Computed values

VNbSrNaO<sub>6</sub> in Fdd2, #43 / r²SCAN / magnetization M 0.0 μB per atom
Nb<sub>4</sub>AuAgBr<sub>4</sub>F<sub>24</sub> in P-1, #2 / rev-vdW-DF2 / magnetization M 0.0 μB per atom
MnMo<sub>9</sub>W<sub>2</sub>C<sub>6</sub> in Cm, #8 / r²SCAN / magnetization M 0.0 μB per atom
FeMnGdSrO<sub>6</sub> in P2<sub>1</sub>, #4 / r²SCAN+U (remark: the magnetic order is undecided) / magnetization M 1.5 μB per atom
TiAu<sub>2</sub>CuSe<sub>4</sub> in R-3m, #166 / r²SCAN+rVV10 (remark: the magnetic order is undecided) / magnetization M 0.0 μB per atom
AlPO4 in P32 / r²SCAN / magnetization M 0.0 μB per atom
ScCuO in R-3m, #166 / r²SCAN / magnetization M 0.0 μB per atom
NiSO<sub>4</sub> in Pnma, #62 / r²SCAN+U / magnetization M 0.0 μB per atom
SrCaZr2N2S2F2 in Pmm2 / r²SCAN / magnetization M 0.0 μB per atom
AgScMoO5 in Pca21 / r²SCAN / magnetization M 0.0 μB per atom
ScPtGe3As9 in Pm / r²SCAN+rVV10 / magnetization M 0.0 μB per atom
ZrPt<sub>2</sub>Se<sub>4</sub> in C2/m, #12 / r²SCAN+rVV10 / magnetization M 0.0 μB per atom
ScP in P6<sub>3</sub>/mmc, #194 / r²SCAN+rVV10 / magnetization M 0.0 μB per atom
Sc2WFeOs4B2 in P4/mbm / r²SCAN (remark: the magnetic order is undecided) / magnetization M 0.0 μB per atom
FeSeF<sub>7</sub> in R-3m, #166 / r²SCAN+U+rVV10 / magnetization M 0.0 μB per atom
D023 Al<sub>3</sub>Zr in I4/mmm, #139 / r²SCAN / magnetization M 0.0 μB per atom